At the PBEsol on HSE06 geometries level, an O vacancy (charge 0; 5.4 Å into the amorphous Al2O3 from the interface; nearest its centre are Al at 1.6 Å, Al at 1.6 Å and Al at 2.3 Å) in a stack of amorphous Al2O3 on β-Ga2O3(-201) (remark: atoms' shifts narrowly missed their lab check; one small model of the interface; the glass has partly ordered) shows an initial-state Al 2p binding-energy shift caused by the defect (one atom 1.6 Å from the defect's centre, the lower in value of 2 sorts there) of -0.64 eV, an initial-state Al 2p binding-energy shift caused by the defect (one atom 1.6 Å from the defect's centre, the higher in value of 2 sorts there) of -0.47 eV, an initial-state Al 2p binding-energy shift caused by the defect (one atom 2.3 Å from the defect's centre) of -0.35 eV, an initial-state O 1s binding-energy shift caused by the defect (one atom 2.3 Å from the defect's centre) of -0.42 eV, an initial-state O 1s binding-energy shift caused by the defect (one atom 2.6 Å from the defect's centre) of -0.08 eV and an initial-state O 1s binding-energy shift caused by the defect (one atom 2.7 Å from the defect's centre) of -0.09 eV.
At the PBEsol on r2SCAN geometries level, an O vacancy (1.2 Å outside the electrode's outer plane; nearest its centre are Al at 1.6 Å, Mo at 1.9 Å and Mo at 2.0 Å) in a stack of amorphous Al2O3 between Mo(110) electrodes with 6.2 more O per nm² (remark: atoms' shifts narrowly missed their lab check; one small model of the interface; the stack has a lower, rebuilt form) shows an initial-state Al 2p binding-energy shift caused by the defect (one atom 1.6 Å from the defect's centre) of 0.05 eV, an initial-state Mo 3d binding-energy shift caused by the defect (one atom 1.9 Å from the defect's centre) of -0.16 eV, an initial-state Mo 3d binding-energy shift caused by the defect (one atom 2.0 Å from the defect's centre) of -0.33 eV, an initial-state Mo 3d binding-energy shift caused by the defect (one atom 2.3 Å from the defect's centre) of -0.15 eV, an initial-state O 1s binding-energy shift caused by the defect (one atom 2.7 Å from the defect's centre, the 3rd highest in value of 3 sorts there) of 0.01 eV and an initial-state O 1s binding-energy shift caused by the defect (mean over 2 atoms 2.7 Å from the defect's centre, the 2nd highest in value of 3 sorts there) of 0.17 eV.
At the PBEsol on HSE06 geometries level, an O vacancy (charge 0; 4.8 Å into the amorphous Al2O3 from the interface at the Ga face (0001) of Al0.25Ga0.75N; nearest its centre are Al at 1.5 Å, Al at 1.7 Å and Al at 1.9 Å) in a stack of Al2O3/Al0.25Ga0.75N(0001) (remark: atoms' shifts narrowly missed their lab check; one small model of the interface; the glass has partly ordered; atoms move off their sites) shows an initial-state Al 2p binding-energy shift caused by the defect (one atom 1.5 Å from the defect's centre) of 0.15 eV, an initial-state Al 2p binding-energy shift caused by the defect (one atom 1.7 Å from the defect's centre) of -0.32 eV, an initial-state Al 2p binding-energy shift caused by the defect (one atom 1.9 Å from the defect's centre) of -0.45 eV, an initial-state O 1s binding-energy shift caused by the defect (one atom 2.0 Å from the defect's centre) of 0.89 eV, an initial-state O 1s binding-energy shift caused by the defect (one atom 2.4 Å from the defect's centre) of 0.14 eV and an initial-state Al 2p binding-energy shift caused by the defect (one atom 2.8 Å from the defect's centre) of 0.10 eV.
At the PBEsol on HSE06 geometries level, an O vacancy with 2 N in place of 2 O beside it (charge +2; 1.2 Å into the amorphous Al2O3 from the interface; nearest its centre are Al at 1.3 Å, N at 1.6 Å and N at 1.8 Å) in a stack of amorphous Al2O3/amorphous InGaZn4O7 heterostructure (remark: atoms' shifts narrowly missed their lab check; one small model of the interface; includes a wider rearrangement of the stack) shows an initial-state Al 2p binding-energy shift caused by the defect (one atom 3.6 Å from the defect's centre) of 0.13 eV, an initial-state O 1s binding-energy shift caused by the defect (one atom 3.7 Å from the defect's centre) of -0.29 eV, an initial-state O 1s binding-energy shift caused by the defect (one atom 3.8 Å from the defect's centre) of 0.86 eV, an initial-state Al 2p binding-energy shift caused by the defect (one atom 3.8 Å from the defect's centre) of 0.74 eV, an initial-state O 1s binding-energy shift caused by the defect (one atom 4.1 Å from the defect's centre) of 1.44 eV and an initial-state Al 2p binding-energy shift caused by the defect (one atom 4.2 Å from the defect's centre) of 0.82 eV.
At the PBEsol on HSE06 geometries level, an O vacancy (charge +2; 0.3 Å into the amorphous Al2O3 from the interface; nearest its centre are O at 0.2 Å, Al at 1.7 Å and Zr at 2.1 Å) in a stack of amorphous ZrO2/amorphous Al2O3 heterostructure (remark: atoms' shifts narrowly missed their lab check; one small model of the interface; includes a wider rearrangement of the stack; atoms move off their sites; the defect has rebonded away from its first site) shows an initial-state Al 2p binding-energy shift caused by the defect (one atom 3.3 Å from the defect's centre) of 0.21 eV, an initial-state O 1s binding-energy shift caused by the defect (one atom 3.4 Å from the defect's centre) of 0.18 eV, an initial-state O 1s binding-energy shift caused by the defect (one atom 3.5 Å from the defect's centre) of 0.19 eV and an initial-state Zr 3d binding-energy shift caused by the defect (one atom 3.5 Å from the defect's centre) of 0.02 eV.
According to PBEsol on r2SCAN geometries, Al on Ti's site (2.0 Å into the amorphous Al2O3 from the electrode's outer plane; nearest its centre are Al at 0.0 Å, O at 1.8 Å and O at 1.8 Å) in a stack of amorphous Al2O3 between TiN(001) electrodes with 5.2 more O per nm² (remark: atoms' shifts narrowly missed their lab check; one small model of the interface; the stack has a lower, rebuilt form; includes a wider rearrangement of the stack; atoms move off their sites) has an initial-state Al 2p binding-energy shift caused by the defect (one atom 3.4 Å from the defect's centre) of 0.93 eV, an initial-state Al 2p binding-energy shift caused by the defect (one atom 3.5 Å from the defect's centre) of 0.73 eV, an initial-state O 1s binding-energy shift caused by the defect (one atom 3.5 Å from the defect's centre) of 0.49 eV and an initial-state Ti 2p binding-energy shift caused by the defect (one atom 3.5 Å from the defect's centre) of -0.01 eV.